First-principles data

Formula; Symmetry; Functional; Result
Sr4Al6PoO12; I-43m; DFT-r2SCAN; maximum oxygen nuclear quadrupole resonance (NQR) frequency 0.373 MHz
ZnY5Si2; I4/mcm; DFT-r2SCAN; ΔHf -0.6 eV/atom
Ag2HgSn2Br6; P-1; r2SCAN+rVV10; "energy above the convex hull 56 meV per atom; cohesive energy 2.65 eV/atom; theoretical density 5.90 g/cm³; spin-orbit-corrected formation energy per atom -0.553 eV/atom"
MnCuNa2F8; C2/m; r2SCAN+U; electron band mass 11.00 m_0